First-principles data

r2SCAN gives S_O–N_O in m-hafnium oxide (charge +1, on the O site with 3 Hf at 2.04 to 2.14 Å) (remark: such values missed their lab check) an O 1s binding energy shift relative to defect-free bulk in the initial-state approximation (single atom 3.5 Å from the defect centre) of 0.42 eV, an O 1s binding energy shift relative to defect-free bulk in the initial-state approximation (single atom 3.7 Å from the defect centre) of 0.52 eV, an initial-state O 1s core-level binding-energy shift relative to the perfect crystal (single atom 3.9 Å from the defect center, lower value of the 2 inequivalent sites at that distance) of 0.28 eV, an initial-state ΔE_B(O 1s) w.r.t. perfect crystal (one atom at r = 3.9 Å from defect center, higher-valued of 2 site types at this r) of 0.39 eV, an O 1s binding energy shift relative to defect-free bulk in the initial-state approximation (single atom 4.0 Å from the defect centre) of 0.13 eV and an O 1s binding energy shift relative to defect-free bulk in the initial-state approximation (single atom 4.7 Å from the defect centre) of 0.39 eV. r2SCAN gives V_Si–Sn_Si in quartz (silica) (space group P3_221, no. 154) (charge 0) (remark: such values missed their lab check) an O 1s binding energy shift relative to defect-free bulk in the initial-state approximation (single atom 1.2 Å from the defect centre) of 5.00 eV, an initial-state O 1s core-level binding-energy shift relative to the perfect crystal (single atom 1.9 Å from the defect center, lower value of the 2 inequivalent sites at that distance) of -0.36 eV, an initial-state ΔE_B(O 1s) w.r.t. perfect crystal (one atom at r = 1.9 Å from defect center, higher-valued of 2 site types at this r) of 2.05 eV, an O 1s binding energy shift relative to defect-free bulk in the initial-state approximation (single atom 2.0 Å from the defect centre) of 2.34 eV, an O 1s binding energy shift relative to defect-free bulk in the initial-state approximation (single atom 2.7 Å from the defect centre) of -0.29 eV and an O 1s binding energy shift relative to defect-free bulk in the initial-state approximation (single atom 3.0 Å from the defect centre) of -0.32 eV. r2SCAN gives H_i–H_i in α-alumina (charge +2) (remark: such values missed their lab check) an O 1s binding energy shift relative to defect-free bulk in the initial-state approximation (single atom 3.1 Å from the defect centre) of 1.42 eV, an O 1s binding energy shift relative to defect-free bulk in the initial-state approximation (single atom 3.2 Å from the defect centre) of 1.39 eV and an O 1s binding energy shift relative to defect-free bulk in the initial-state approximation (single atom 3.3 Å from the defect centre) of 1.41 eV. r2SCAN predicts that N on O's site next to a vacancy of O in HfSiO4 (space group I41/amd) (charge -1) (remark: such values missed their lab check) has a ΔE_B(O 1s) relative to the perfect crystal (initial state, mean of 2 atoms 3.8 Å from the defect centre) of -0.51 eV and an O 1s binding energy shift relative to defect-free bulk in the initial-state approximation (single atom 4.0 Å from the defect centre) of -0.40 eV. r2SCAN predicts that Si_Ga–N_O in beta-gallium oxide (space group C2/m, no. 12) (charge 0, on the O site with 4 Ga at 1.87 to 2.07 Å and the Ga site with 4 O at 1.84 to 1.87 Å) (remark: such values missed their lab check) has a ΔE_B(O 1s) relative to the perfect crystal (initial state, mean of 2 atoms 2.1 Å from the defect centre) of 0.50 eV, an O 1s binding energy shift relative to defect-free bulk in the initial-state approximation (single atom 2.2 Å from the defect centre) of 0.33 eV, a ΔE_B(O 1s) relative to the perfect crystal (initial state, mean of 2 atoms 3.0 Å from the defect centre) of -0.20 eV, a ΔE_B(O 1s) relative to the perfect crystal (initial state, mean of 2 atoms 3.1 Å from the defect centre) of -0.12 eV, a ΔE_B(O 1s) relative to the perfect crystal (initial state, mean of 2 atoms 3.4 Å from the defect centre) of -0.25 eV and an O 1s binding energy shift relative to defect-free bulk in the initial-state approximation (single atom 3.5 Å from the defect centre) of -0.22 eV. r2SCAN predicts that V_O–Si_In in c-indium oxide (charge +3, on the In site with 6 O at 2.13 to 2.23 Å) (remark: such values missed their lab check) has an O 1s binding energy shift relative to defect-free bulk in the initial-state approximation (single atom 1.4 Å from the defect centre) of 1.31 eV, an O 1s binding energy shift relative to defect-free bulk in the initial-state approximation (single atom 1.7 Å from the defect centre) of 1.45 eV, an O 1s binding energy shift relative to defect-free bulk in the initial-state approximation (single atom 1.9 Å from the defect centre) of 1.55 eV, an O 1s binding energy shift relative to defect-free bulk in the initial-state approximation (single atom 2.8 Å from the defect centre) of 1.26 eV, an initial-state O 1s core-level binding-energy shift relative to the perfect crystal (single atom 3.1 Å from the defect center, lower value of the 2 inequivalent sites at that distance) of 0.48 eV and an initial-state ΔE_B(O 1s) w.r.t. perfect crystal (one atom at r = 3.1 Å from defect center, higher-valued of 2 site types at this r) of 1.48 eV. r2SCAN gives H_i–C_O in monoclinic zirconia (charge -1, on the O site with 4 Zr at 2.15 to 2.27 Å) (remark: such values missed their lab check) an O 1s binding energy shift relative to defect-free bulk in the initial-state approximation (single atom 3.4 Å from the defect centre) of -0.18 eV and an O 1s binding energy shift relative to defect-free bulk in the initial-state approximation (single atom 4.7 Å from the defect centre) of -0.25 eV. r2SCAN predicts that V_O–C_O in HfZrO4 (HZO) (space group Pc, no. 7) (polar orthorhombic phase, Hf and Zr in alternate (001) planes, charge -2, on the O site with 2 Hf at 2.13 to 2.25 Å and 2 Zr at 2.13 to 2.26 Å and the O site with 2 Hf at 2.12 to 2.24 Å and 2 Zr at 2.15 to 2.26 Å) (remark: such values missed their lab check) has an O 1s binding energy shift relative to defect-free bulk in the initial-state approximation (single atom 3.1 Å from the defect centre) of -0.37 eV, an O 1s binding energy shift relative to defect-free bulk in the initial-state approximation (single atom 3.2 Å from the defect centre) of -0.14 eV, an O 1s binding energy shift relative to defect-free bulk in the initial-state approximation (single atom 3.7 Å from the defect centre) of -0.11 eV and an O 1s binding energy shift relative to defect-free bulk in the initial-state approximation (single atom 3.9 Å from the defect centre) of -0.29 eV. r2SCAN predicts that Sn_Ga–Mg_Zn in InGaZnO4 (IGZO) (space group P2/m, no. 10) (Ga and Zn ordered in rows, charge +1) (remark: such values missed their lab check) has an O 1s binding energy shift relative to defect-free bulk in the initial-state approximation (single atom 1.0 Å from the defect centre) of 0.60 eV, an average initial-state O 1s core-level shift (CLS, binding-energy scale) from pristine bulk for 2 atoms in the shell 2.6 Å from the defect center, lower in value of the shell's 2 environments of 0.05 eV, a mean O 1s BE shift vs. defect-free bulk in the initial-state approximation (2 atoms 2.6 Å from the defect centre, higher-valued of 2 groups at this distance) of 0.78 eV, an O 1s binding energy shift relative to defect-free bulk in the initial-state approximation (single atom 2.7 Å from the defect centre) of 1.01 eV, an O 1s binding energy shift relative to defect-free bulk in the initial-state approximation (single atom 2.8 Å from the defect centre) of 0.40 eV and an initial-state O 1s core-level binding-energy shift relative to the perfect crystal (single atom 3.5 Å from the defect center, lower value of the 2 inequivalent sites at that distance) of -0.03 eV. r2SCAN gives Ga on Zn's site next to Sn on Zn's site in wurtzite ZnO (space group P63mc) (charge +1) (remark: such values missed their lab check) an O 1s binding energy shift relative to defect-free bulk in the initial-state approximation (single atom 1.4 Å from the defect centre) of 0.48 eV, an O 1s binding energy shift relative to defect-free bulk in the initial-state approximation (single atom 2.3 Å from the defect centre) of 0.83 eV, an O 1s binding energy shift relative to defect-free bulk in the initial-state approximation (single atom 2.4 Å from the defect centre) of 1.05 eV, an O 1s binding energy shift relative to defect-free bulk in the initial-state approximation (single atom 2.5 Å from the defect centre) of 1.05 eV, an average initial-state O 1s core-level shift (CLS, binding-energy scale) from pristine bulk for 2 atoms in the shell 3.4 Å from the defect center, lower in value of the shell's 2 environments of 0.63 eV and an initial-state ΔE_B(O 1s) w.r.t. perfect crystal (one atom at r = 3.4 Å from defect center, higher-valued of 2 site types at this r) of 0.77 eV. r2SCAN gives the Y_Mg defect in MgO (magnesium oxide) (charge +1) (remark: such values missed their lab check) a ΔE_B(O 1s) relative to the perfect crystal (initial state, mean of 6 atoms 2.2 Å from the defect centre) of 0.79 eV.